{"formula": "overall reaction MoF6(g) + 3 CH3OH(g) → Mo(s) + 3 HCHO(g) + 6 HF(g)", "xc": "rev-vdW-DF2", "remark": "this method missed its lab check, putting depositions too far uphill", "E_elec(products) − E_elec(reactants) [eV]": 4.93, "thermodynamic driving force as ΔG of reaction at 200 °C, each gas at 1 bar [eV]": 1.15, "thermodynamic driving force as ΔG of reaction at 300 °C, each gas at 1 bar [eV]": 0.46, "thermodynamic driving force as ΔG of reaction at 400 °C, each gas at 1 bar [eV]": -0.24}